Computed values

* B segregated at the Σ5 (210)[001] symmetric tilt grain boundary in fcc Rh, area per solute atom of 0.81 nm²: RPBE (remark: only its sign in r2SCAN was checked against measurements) solute-induced change in the work of separation per solute atom in the Rice-Wang model, solute staying where cleavage leaves it (negative = embrittling) 0.47 eV
* F solute atom at the [11̄0]-axis Σ3 symmetric tilt CSL boundary on the (111) plane of bcc Mo, area per solute atom of 0.69 nm²: RPBE (remark: only its sign in r2SCAN was checked against measurements) solute-induced change in the work of separation per solute atom in the Rice-Wang model, solute staying where cleavage leaves it (negative = embrittling) -3.27 eV
* Ag-doped (112̄1)[11̄00] symmetric tilt GB in hcp Ru, area per solute atom of 0.84 nm²: DFT-PBEsol (remark: only its sign in r2SCAN was checked against measurements) solute-induced change in the work of separation per solute atom in the Rice-Wang model, solute staying where cleavage leaves it (negative = embrittling) -1.99 eV
* Ni-site W at the (110) twin boundary in NiSi (MnP structure type), area per solute atom of 0.68 nm²: RPBE (remark: not checked against measurements; the fracture surfaces are metastable) Δ(2γ_int) per solute atom in the Rice-Wang model, solute at its most stable site on either fracture surface (negative = embrittling) 0.16 eV
* Ag-doped Σ13 (431)[1̄11] symmetric tilt grain boundary in fcc Cu, area per solute atom of 0.98 nm²: DFT-r2SCAN (remark: only its sign was checked against measurements) Δ(2γ_int) per solute atom in the Rice-Wang model, solute at its most stable site on either fracture surface (negative = embrittling) -0.22 eV, segregation-induced change in ideal work of fracture per unit area, solute at its most stable site on either fracture surface -0.04 J/m2
* Mn at the Cu(111)/TaN(0001) coincidence interface with Ta-terminated WC-type TaN, Γ = 1/0.66 atoms/nm², 4:3 interface supercell, twisted by 30°, TaN lattice strained -0.6% and -0.6%: DFT-PBEsol (remark: the same calculation in r2SCAN missed its lab check; an idealized interface, with no sites tried inside the TaN; the conductor would break within itself first) Δ(2γ_int) per solute atom in the Rice-Wang model, solute on the TaN fracture surface (negative = embrittling) 0.40 eV
* interstitial N solute at the symmetric tilt grain boundary of θ-CuAl₂ with boundary plane (101) and tilt axis [010], area per solute atom of 0.92 nm²: DFT-r2SCAN (remark: not checked against measurements; a lower structure of the clean boundary exists) Δ(2γ_int) per solute atom in the Rice-Wang model, solute at its most stable site on either fracture surface (negative = embrittling) 0.65 eV, segregation-induced change in ideal work of fracture per unit area, solute at its most stable site on either fracture surface 0.11 J/m2, FS segregation energy of the solute from an interstitial site in bulk CuAl₂, minimum-energy site on either fracture surface (negative = bound) 0.13 eV
* Cl_Si at the (103)[010] symmetric tilt grain boundary in C11b WSi₂, area per solute atom of 1.00 nm²: DFT-PBEsol (remark: not checked against measurements) solute-induced change in the work of separation per solute atom in the Rice-Wang model, solute staying where cleavage leaves it (negative = embrittling) -3.41 eV
* interstitial O at the Σ9 (221)[1-10] symmetric tilt grain boundary in CsCl-type RuAl, one solute atom per 0.80 nm²: DFT-r2SCAN (remark: not checked against measurements) solute-induced change in the work of separation per solute atom in the Rice-Wang model, solute staying where cleavage leaves it (negative = embrittling) -0.58 eV, change in the Griffith work of interfacial separation due to the solute (solute left at the site where cleavage finds it) -0.12 J/m2, free-surface segregation energy of an interstitial solute in bulk RuAl, solute at its post-cleavage position without relocation (negative if favourable) -1.87 eV